Crystal, Symmetry, Functional, Remark, Result
orthorhombic NiV2Si2, Immm, PET-OMat-S (machine-learned potential), -, minimum optical phonon frequency ω_min at the Γ point (imaginary modes negative) 147.2 cm^-1
tetragonal Co4Rh, I4/m, r2SCAN, -, magnetic moment 1.7 Bohr magnetons per atom
NbMo2, Fd-3m, SevenNet-l3i5 (machine-learned potential), -, minimum optical phonon frequency ω_min at the Γ point (imaginary modes negative) 107.3 cm^-1
hexagonal TlLuSSe, P-6m2, LDA, -, average volume per atom 24 Å³ per atom
trigonal Sn2AuAg3, P-3m1, PET-OMat-S (machine-learned potential), without LO-TO splitting, top zone-centre optical mode 119 cm^-1
tetragonal Fe2Na2OSe2, I4/mmm, HSE06, -, average volume per atom 18 Å³ per atom
RuRhPtAl3, Amm2, HSE06, -, average volume per atom 13 Å³ per atom
orthorhombic MgSr2Se3, Immm, r2SCAN, -, average volume per atom 27 Å³ per atom